When CrFeCoSn in F-43m is calculated with MGGAC (remark: doubtful: the cells may be in different spin or electronic states, so their differences needn't come from the stated change), the magnetic moment is 1.40 μB per atom.

When LaCo<sub>2</sub>Sb<sub>2</sub> in Fmmm is calculated with HSE12s (remark: doubtful: it relaxed to a cell whose proportions differ from the given one's by over 8%), the magnetic moment is 0.81 μB per atom.